Simulation summary

crystal, case, method, remark, result
am-HfO₂ with 6.7 F per nm² of surface, "ligand transfer F* + AlCl(CH3)2 → Cl* + AlF(CH3)2, which hands Cl to a top Hf atom (originally bonded to 5 F and 1 O), 1.19 nm² supercell", r²SCAN+rVV10, "one patch of a glass that a learned potential made; the surface is metastable, as it has a lower form", "zero-point correction to the activation barrier from the adsorbed state -0.01 eV; change in zero-point energy from the separated reactants to the transition state 0.06 eV; ZPE correction to E_ads before reaction 0.07 eV; zero-point vibrational energy correction to the overall reaction energy, separated reactants to separated products 0.00 eV"
(100) face of β-ZrF₄, "ligand transfer F* + Sn(acac)2 → acac* + SnF(acac), which hands acac to a top Zr atom (originally bonded to 6 F), 1.54 nm² supercell", r²SCAN+rVV10, -, "zero-point correction to the activation barrier from the adsorbed state -0.01 eV; change in zero-point energy from the separated reactants to the transition state 0.00 eV; ZPE correction to E_ads before reaction 0.01 eV; zero-point vibrational energy correction to the overall reaction energy, separated reactants to separated products 0.01 eV"
H/Si(111) at a coverage of one H on every top-layer Si atom, "etch step (*Si)SiH(OH)2 + HF(g) → *SiH + SiHF(OH)2(g) (HF breaking the last Si-Si back bond), cell area 1.15 nm²", r²SCAN+rVV10, -, ZPE correction to the activation energy from the adsorbed state -0.12 eV; vibrational zero-point correction to the saddle-point energy relative to the infinitely separated reactants -0.03 eV; ΔE_ZPE of adsorption into the pre-reaction state 0.1 eV; zero-point contribution to ΔE_rxn from separated reactants to separated products 0.01 eV
hydroxyl-covered α-Al₂O₃(0001) surface bearing 15.3 bridging OH groups nm⁻², "reaction O-H* + O-TiCl3* → (O)2TiCl2* + HCl (later ligand exchange; following O-H* + TiCl4 → O-TiCl3* + HCl; the grafted Ti is bonded to one O and two OH of the surface), 1.37 nm² supercell", r²SCAN+rVV10, -, "zero-point correction to the activation barrier -0.12 eV; ZPE correction to the reaction energy, with separated products as the final state -0.15 eV"
pristine (101) facet of anatase TiO₂, "ligand transfer O* + NbF5 → O-NbF4* + F*, which hands F to a top Ti atom (originally bonded to 5 O), 1.55 nm² supercell", r²SCAN+rVV10, -, zero-point correction to the activation barrier from the adsorbed state 0.00 eV; change in zero-point energy from the separated reactants to the transition state 0.02 eV; ZPE correction to E_ads before reaction 0.01 eV; ΔZPE of reaction (separated reactants → product) 0.02 eV
"SiO₂(101) (α-cristobalite, 4.9 single silanols/nm²)", "reaction O-H* + BMe3 → O-BMe2* + CH4 (first ligand exchange), cell area 1.63 nm²", r²SCAN+rVV10, -, "zero-point energy correction to the activation barrier from the adsorbed state -0.06 eV; ΔE_ZPE of the TS, referenced to infinitely separated reactants -0.02 eV; change in zero-point energy upon adsorption, before any reaction 0.04 eV; change in zero-point energy from isolated reactants to isolated products 0.00 eV"
amorphous Si3N4 with 4.3 NH2 and 4.3 NH per nm², "reaction N-H* + SiMe3(NMe2) → N-SiMe3* + HNMe2 (first ligand exchange), 1.16 nm² supercell", r²SCAN+rVV10, one patch of a glass that a learned potential made, zero-point energy correction to the activation energy from the adsorbed state -0.06 eV; ZPE contribution to the saddle-point energy relative to the separated reactants -0.05 eV; ZPE(adsorbed state before reaction) − ZPE(separated reactants) 0.01 eV
fluorinated β-Ga₂O₃(010) with 11.6 F/nm², "ligand transfer F* + SiCl4 → Cl* + SiFCl3, which hands Cl to a top Ga atom (originally bonded to 3 F and 2 O; already with 2 Cl in place of as many F), 1.37 nm² supercell", r²SCAN+rVV10, "the surface is metastable, as it has a lower form", zero-point correction to the activation barrier from the adsorbed state -0.01 eV; change in zero-point energy from the separated reactants to the transition state 0.01 eV; ZPE correction to E_ads before reaction 0.02 eV
H/Ge(110) at a coverage of one H on every top-layer Ge atom, "etch step (*Ge)(*GeH)2GeH + HF(g) + H2O(g) → (*Ge)(*GeH)2GeF + H2(g) + H2O(g) (HF replacing H, with H2O as the proton's relay), cell area 1.36 nm²", r²SCAN+rVV10, -, ZPE correction to the activation energy from the adsorbed state -0.09 eV; vibrational zero-point correction to the saddle-point energy relative to the infinitely separated reactants 0.04 eV; ΔZPE for co-adsorption of both molecules prior to reaction 0.14 eV; zero-point contribution to ΔE_rxn from separated reactants to separated products -0.13 eV
otherwise H-passivated Si(001)-2×1 surface with Ge as the topmost atomic layer, "reaction SnH2* → Sn* + H2(g) (elimination from an adsorbed fragment; the group's H leaves with one of its own H atoms) bridging neighbouring atoms of two dimers in one row (Ge and Ge), 2.36 nm² supercell", r²SCAN+rVV10, -, "zero-point correction to the activation barrier -0.09 eV; ZPE correction to the reaction energy, with separated products as the final state -0.08 eV"
bare TiN(100), "reaction RuO4 → RuO3* + O* (dissociative adsorption), 1.16 nm² cell", r²SCAN+rVV10, other bonds change too; the saddle covers only a later part of the step, ZPE correction to Ea (initial state of the path as reference) -0.01 eV; ZPE contribution to the saddle-point energy relative to the separated reactants 0.01 eV
clean (110) surface of Mo, "reaction Me* + H* → CH4 (ligand's removal by adsorbed hydrogen; following CH4 → Me* + H*), 1.12 nm² supercell", r²SCAN+rVV10, -, "zero-point correction to the activation barrier -0.02 eV; ZPE correction to the reaction energy, with separated products as the final state 0.12 eV"
"hydroxylated wurtzite ZnO(10-10), with 3.0 terminal OH, 3.0 bridging OH and 3.0 H2O per nm²", "reaction O-H* + Hf(NEtMe)4 → O-Hf(NEtMe)3* + HNEtMe (first ligand exchange), 1.34 nm² supercell", r²SCAN+rVV10, -, zero-point energy correction to the activation energy from the adsorbed state -0.07 eV; ZPE contribution to the saddle-point energy relative to the separated reactants -0.08 eV; ZPE(adsorbed state before reaction) − ZPE(separated reactants) 0.00 eV; zero-point vibrational energy (ZPVE) correction to the reaction energy between separated reactants and separated products 0.03 eV
"strained Si₀.₇₅Ge₀.₂₅(001)-(2×1):Cl, lattice-matched in plane to Si (strain −1.0%)", "reaction GeH4(g) + Cl* → H* + GeH3Cl(g) (exchange with a surface group; the two bonds swap partners) at a surface Si atom, 2.36 nm² supercell", r²SCAN+rVV10, one random arrangement of the alloy, zero-point energy correction to the activation energy from the adsorbed state 0.00 eV; ZPE contribution to the saddle-point energy relative to the separated reactants 0.02 eV; ZPE(adsorbed state before reaction) − ZPE(separated reactants) 0.02 eV; zero-point vibrational energy (ZPVE) correction to the reaction energy between separated reactants and separated products 0.03 eV
"hydroxylated monoclinic ZrO2(-111), with 4.5 bridging OH per nm²", "reaction O-H* + (O)2Zr(NMe2)2* → (O)3Zr(NMe2)* + HNMe2 (later ligand exchange; following O-H* + Zr(NMe2)4 → O-Zr(NMe2)3* + HNMe2 and then O-H* + O-Zr(NMe2)3* → (O)2Zr(NMe2)2* + HNMe2; the grafted Zr is bonded to four O of the surface), 1.33 nm² cell", r²SCAN+rVV10, -, zero-point correction to the activation barrier (from an intermediate) -0.10 eV
"bare Si₀.₂₅Ge₀.₇₅(001)-2×1 surface, epitaxially strained to silicon (−3.0%)", "reaction AsH3(g) → AsH2* + H* (dissociative adsorption) at the two atoms of one dimer (bare Si and bare Si), 2.36 nm² supercell", r²SCAN+rVV10, one random arrangement of the alloy, zero-point energy correction to the activation energy from the adsorbed state -0.09 eV; ZPE contribution to the saddle-point energy relative to the separated reactants -0.01 eV; ZPE(adsorbed state before reaction) − ZPE(separated reactants) 0.07 eV; ΔZPE of reaction (separated reactants → product) 0.06 eV